First-principles data

The reaction SiH2Cl* → SiH2* + Cl* (decomposition of an adsorbed fragment; the group's Cl moves to a surface Si atom that is three or more bonds from its site, and its Si atom bonds to a surface Si atom that is two bonds from its site) at the two atoms of one dimer (Si-SiH2Cl and Si-Cl) on otherwise clean Si(001)-2×1 under +3.0% in-plane strain (surface supercell of 2.51 nm²) was studied in r2SCAN+rVV10 (remark: this method missed its lab check on barriers; a bare dimer is flat rather than buckled in some state; on this stretched face a flat dimer may be lower; the path was followed in a higher electronic state), where its ΔE‡ (from an intermediate) equals 0.84 eV, its activation energy of the reverse reaction equals 1.55 eV and its overall energy barrier (largest rise from any state to a later one) equals 0.84 eV.
The ligand transfer F* + BBr3 → Br* + BFBr2, which hands Br to a top Si atom (originally bonded to 3 O and 1 F) on α-cristobalite SiO2(101) at a surface fluorine density of 4.9 nm⁻² (cell area 1.63 nm²) was studied in r2SCAN+rVV10 (remark: this method missed its lab check on barriers), where its reaction barrier with respect to the adsorbed reactant equals 1.43 eV, its energy of the TS referenced to the separated reactants equals 1.05 eV, its reverse activation barrier relative to the adsorbed products equals 1.50 eV and its overall barrier including desorption (largest rise from any state to a later one) equals 1.43 eV.